Calculated properties

r²SCAN gives Hf3Co2Si3 in Cmcm a compression modulus of 178 GPa.

HSE06 predicts that CaTi2SnO6 in Amm2 has a volume per atom of 12.9 Å³ per atom.

r²SCAN predicts that NiAs-type iron monoantimonide has a maximum atomic magnetic moment μ_max of 2.51 μB, a net magnetization of 0.00 T, an abs(P(E_F)) of 0.00 % and a FM stabilisation energy against the most favourable competing order of -65 meV per magnetic atom.

r²SCAN predicts that SrCaSn2O6 in P4/mmm has a net spin moment of 0.00 μB/atom.

r2SCAN+U predicts that TiV2O6 in Cm has a formation energy from the elements of -2.65 eV/atom.

r²SCAN gives the (21-30) Sc3RhAl3Si2 surface in P-62m a surface energy γ of 1.63 J m-2.

DD-r2SCANH with spin-orbit coupling predicts that Ag2MgSiTe4 in I-42m has an energy by which the lowest direct gap exceeds the band gap with the DD-r2SCANH functional of 0.00 eV.

HSE06 gives CuAu-ordered GaAlAs2 in P-4m2 a theoretical bandgap energy of 1.84 eV.